DFT results

LDA run on La3CoAl3Si2 (P-62m) finished: density of states within about 0.2 eV of the Fermi level = 0.456 states/eV per atom
PBEsol run on ScCu2 (P6/mmm) finished: resistivity times mean free path, ρλ (in the basal plane) = 7.405 10⁻¹⁶ Ω m², resistivity times mean free path, ρλ (along c) = 12.61 10⁻¹⁶ Ω m²